DFT results

According to transition-state theory on optB88-vdW//r²SCAN+rVV10, the reaction O-H* + Hf(NMe2)4 → O-Hf(NMe2)3* + HNMe2 (Hf(NMe2)4 = tetrakis(dimethylamido)hafnium) at a full inhibitor layer of butanoic acid (bound by nPrCOOH + OH* → C4H7O2* + H2O; 3.4 per nm²), less one molecule per cell, on amorphous SiO$_2$ film surface with an areal OH density of 4.1/nm² (1.45 nm² cell, gas at 10 Pa) (remark: not checked against measurements; from a constrained structure, not a true saddle; one patch of a glass that a learned potential made; the slab has a lower form; the true top may be higher; with estimated vibrations) has a log10 of the net rate per site in s⁻¹ at 150 °C, ignoring competing reactions of 4.1, a log10 of the net rate per site in s⁻¹ at 250 °C, ignoring competing reactions of 3.9 and a log10 of the net rate per site in s⁻¹ at 350 °C, ignoring competing reactions of 2.9.